With rMS-RPBEl, we obtain for Al5Bi2InP4 (space group #156) a density of states within about 0.4 eV of the Fermi energy of 0.183 states/eV per atom.

With AM05, we obtain for VIr3Al2 (space group P4/mmm) a density of states within about 0.4 eV of the Fermi energy of 0.455 states/eV per atom.

With r²SCAN, we obtain for GaGe4Mn4Zn3 (space group #38) a density of states within about 0.4 eV of the Fermi energy of 0.445 states/eV per atom, a spin polarisation in the vicinity of the Fermi level of -8.32 % and a largest on-site spin moment of 2.751 μ_B.

Calculations on AsGa3Hg3Sb2Te3 (space group #8) with PBEsol (remark: doubtful: it relaxed to a cell whose proportions differ from the given one's by over 8%) yield a density of states within about 0.4 eV of the Fermi energy of 0.069 states/eV per atom and a mixing enthalpy with respect to R3m HgGaSbTe and R3m HgGaAsTe of -1.075 meV atom⁻¹.

With optB86b-vdW, we obtain for In5Ge (space group P2/m) a density of states within about 0.4 eV of the Fermi energy of 0.461 states/eV per atom.

With rVV10, we obtain for Se5Sn4Te3 (space group #156) (remark: doubtful) a density of states within about 0.4 eV of the Fermi energy of 0.580 states/eV per atom.

With optB86b-vdW, we obtain for Ti2Nb4NiRu5 (space group I4/mmm) a density of states within about 0.4 eV of the Fermi energy of 0.867 states/eV per atom.

Calculations on NbSeSi (space group #129) with optPBE-vdW yield a density of states within about 0.4 eV of the Fermi energy of 0.456 states/eV per atom.

Calculations on LuHfPd2 (space group Pm) with HSE06 yield a density of states within about 0.4 eV of the Fermi energy of 0.463 states/eV per atom and a mixing enthalpy with respect to Cmcm LuPd and Cmcm HfPd of 28.74 meV atom⁻¹.

With r²SCAN+D4, we obtain for AsAuS (space group #62) (fixed CuAsS cell) a density of states within about 0.4 eV of the Fermi energy of 0.172 states/eV per atom.

With r²SCAN, we obtain for MgZn3Zr4Rh4 (space group I4mm) (-2.4% uniaxial strain along [001]) a density of states within about 0.4 eV of the Fermi energy of 0.585 states/eV per atom, an E(ε) − E(0) of 4.175 meV atom⁻¹ and an applied uniaxial stress (σ > 0 for tension) of -3.485 GPa.

With HSE06, we obtain for NbPd8Pt2Ta (space group #12) (under uniaxial strain of +3% in the [100] direction) a density of states within about 0.4 eV of the Fermi energy of 0.413 states/eV per atom, an E(ε) − E(0) of 7.415 meV atom⁻¹ and an applied uniaxial stress (σ > 0 for tension) of 4.993 GPa.

With r²SCAN, we obtain for TaWN2 (space group P31m) (remark: doubtful) a density of states within about 0.4 eV of the Fermi energy of 0.491 states/eV per atom.

With LDA, we obtain for ScTiCo2 (space group Cmmm) a density of states within about 0.4 eV of the Fermi energy of 0.961 states/eV per atom and a largest on-site spin moment of 0.000 μ_B.

With HSE12, we obtain for HfRh2Zn (space group Immm) a density of states within about 0.4 eV of the Fermi energy of 0.137 states/eV per atom.

Calculations on GdCoSi3 (space group Fmm2) with PBEsol+U yield a density of states within about 0.4 eV of the Fermi energy of 0.312 states/eV per atom, a spin polarisation in the vicinity of the Fermi level of 3.85 % and a largest on-site spin moment of 6.889 μ_B.

Calculations on AlB2-type B2Nb with HISS yield a density of states within about 0.4 eV of the Fermi energy of 0.276 states/eV per atom.

When MnS2 (Pa-3) is measured, the ordered moment is 5 μB (for Mn, 4.2 K). Calculations on MnS2 (space group #166) with LDA yield a density of states within about 0.4 eV of the Fermi energy of 0.524 states/eV per atom, a spin polarisation in the vicinity of the Fermi level of -27.99 % and a largest on-site spin moment of 2.726 μ_B.

With SOGGA, we obtain for OS2W (space group #191) a density of states within about 0.4 eV of the Fermi energy of 0.370 states/eV per atom and a frequency of the highest optical mode at Γ in the computed cell of 610.8 cm-1.

With LDA, we obtain for FeC2 (space group Cmmm) (on the lattice of FeB2) a density of states within about 0.4 eV of the Fermi energy of 0.751 states/eV per atom, a spin polarisation in the vicinity of the Fermi level of -21.33 % and a largest on-site spin moment of 0.297 μ_B.

With optB86b-vdW, we obtain for Mg3La3Sc3CdIn2 (space group Imm2) a density of states within about 0.4 eV of the Fermi energy of 0.934 states/eV per atom.

Calculations on Au2Bi2InSb (space group #115) with r²SCAN+SOC yield a density of states within about 0.4 eV of the Fermi energy of 0.400 states/eV per atom.

Calculations on C6Mo3Si2Ti (space group #156) with HISS+SOC yield a density of states within about 0.4 eV of the Fermi energy of 0.277 states/eV per atom.

With LDA, we obtain for GeSi9Sn2 (space group #156) a density of states within about 0.4 eV of the Fermi energy of 0.121 states/eV per atom.